Simulation summary

Fe3Al (space group Fm-3m), +1.2% biaxial strain in the (111) plane; MEAM (force field) (remark: without LO-TO splitting); highest Γ-point phonon frequency 345 1/cm
ordered Cd0.6Zn0.4Se0.2S0.2Te0.6 (space group #8); GGA-PBEsol (remark: without LO-TO splitting); highest Γ-point phonon frequency 284 1/cm
NiAs-type ScTe (space group P63/mmc), +2% biaxial strain in the (11-20) plane; HSE (remark: without LO-TO splitting); highest Γ-point phonon frequency 209 1/cm
SnCl3 (space group R-3); rVV10 (remark: without LO-TO splitting); highest Γ-point phonon frequency 349 1/cm
MgAl2S4 (space group P-42m); MACE-MPA-0 (machine-learned potential) (remark: without LO-TO splitting); highest Γ-point phonon frequency 451 1/cm
indium gallium magnesium oxide (InGaMgO4) (space group #160); PET-MAD-S 1.6 (machine-learned potential) (remark: without LO-TO splitting); highest Γ-point phonon frequency 668 1/cm
PdNiSi4 (space group R-3m); GGA-PBEsol (remark: without LO-TO splitting); highest Γ-point phonon frequency 356 1/cm
Sr-Ag compound SrAg5 (space group #191), lattice fixed to that of SrMg5; PET-OMat-S (machine-learned potential) (remark: without LO-TO splitting); highest Γ-point phonon frequency 95 1/cm
AlCa2NO2 (space group #36); r²SCAN (remark: without LO-TO splitting); highest Γ-point phonon frequency 821 1/cm
ordered Cd0.8Hg0.2S0.2Se0.8 (space group #160), biaxial ε∥ = +1.6%, (0001) plane; HSE (remark: without LO-TO splitting); highest Γ-point phonon frequency 270 1/cm
ordered Cd0.75Mg0.25S0.75Te0.25 (space group #156); r²SCAN (remark: without LO-TO splitting); highest Γ-point phonon frequency 351 1/cm
ZrSeS (space group #10); r2SCAN+D3(BJ) (remark: without LO-TO splitting); highest Γ-point phonon frequency 319 1/cm
MgZr3 (space group I4/mmm), -0.75% biaxial strain in the (001) plane; PET-MAD-S 1.6 (machine-learned potential) (remark: without LO-TO splitting); highest Γ-point phonon frequency 248 1/cm
PbGe3Se2Te2 (space group #8); r²SCAN (remark: without LO-TO splitting); highest Γ-point phonon frequency 188 1/cm
SnInAlSrO6 (space group #146), biaxial ε∥ = -1%, (11-20) plane; GGA-PBEsol (remark: without LO-TO splitting); highest Γ-point phonon frequency 591 1/cm
strontium aluminum telluride (SrAl2Te4) (space group #66); PET-OMat-S (machine-learned potential) (remark: without LO-TO splitting); highest Γ-point phonon frequency 349 1/cm